## monoclinic La6BiAs3P2 (#12)
r2SCAN+rVV10 results
electric field gradient (EFG) Vzz at bismuth nuclei: 3.15 ×10²¹ V/m²
EFG asymmetry parameter η at the Bi site: 0.76
Bi quadrupolar coupling constant CQ (absolute value): 32.1 MHz
highest Bi NQR frequency: 5.09 MHz
electric field gradient (EFG) Vzz at phosphorus nuclei: -0.21 ×10²¹ V/m²
EFG asymmetry parameter η at the P site: 0.04